Simulation summary

α-cristobalite SiO₂(101) at a hydroxyl coverage of 4.9 nm⁻² (one OH per silanol Si), reaction O-SiHCl(OH)* + H2O → O-SiH(OH)2* + HCl (co-reactant's ligand exchange; following O-H* + SiHCl3 → O-SiHCl2* + HCl and then O-SiHCl2* + H2O → O-SiHCl(OH)* + HCl; the grafted Si is bonded to one O of the surface), 1.63 nm² supercell
functional: transition-state theory on HSE06-D3(BJ)//r2SCAN+rVV10 with a CCSD(T) cluster correction
remark: r2SCAN+rVV10 missed its lab check on barriers; a higher saddle may lie on the way; this method's largest rise lies between other states
log10 k for the surface reaction of the adsorbed reactant (k in s⁻¹, 300 °C): 2.0
log10 k for the surface reaction of the adsorbed reactant (k in s⁻¹, 400 °C): 3.5

Si(100)-(2×1), with one H on each dimer atom, reaction Si-H* + VCl4 → Si-VCl3* + HCl (ligand exchange on a hydrogen-ended surface), 1.18 nm² cell
functional: transition-state theory on r2SCAN+rVV10
remark: not checked against measurements
log10 k (s⁻¹) for barrier crossing from the adsorbed state, 300 °C: 1.9
log10 k (s⁻¹) for barrier crossing from the adsorbed state, 400 °C: 3.4

amorphous Si3N4 with 4.3 NH2 and 4.3 NH per nm², etch step (*N)SiF3 + HF(g) + HF(g) → *NH + HF(g) + SiF4(g) (HF breaking the last Si-N back bond, with a second HF as the proton's relay; once the site has reacted with 2 HF), four-coordinate silicon site, initial bond distances 1.58, 1.58 and 1.58 Å to fluorine and 1.67 Å to nitrogen, 1.16 nm² cell
functional: transition-state theory on HSE06-D3(BJ)//r2SCAN+rVV10
remark: r2SCAN+rVV10 missed its lab check on barriers; a higher saddle may lie on the way; its edge-sharing tetrahedra may be unusually reactive; one patch of a glass that a learned potential made; one site of one small amorphous model; the products lie above the transition state; the surface is metastable, as it has a lower form
log10 k (k in s⁻¹) at 25 °C, starting from the adsorbed state: -13.7
log10 k (k in s⁻¹) at 250 °C, starting from the adsorbed state: -2.8
log10 k (k in s⁻¹) at 600 °C, starting from the adsorbed state: 3.1

Ge(100)-(2×1) with one OH and one H per dimer, all OH on the same side of the dimer row, reaction O-H* + Ta(NMe2)5 → O-Ta(NMe2)4* + HNMe2 (first ligand exchange), 1.28 nm² surface cell
functional: transition-state theory on r2SCAN+rVV10
remark: this method missed its lab check on barriers
log10 k (s⁻¹) for barrier crossing from the adsorbed state, 100 °C: 11.8
log10 k (s⁻¹) for barrier crossing from the adsorbed state, 200 °C: 11.9
log10 k (s⁻¹) for barrier crossing from the adsorbed state, 300 °C: 12.0
log10 k (s⁻¹) for barrier crossing from the adsorbed state, 400 °C: 12.0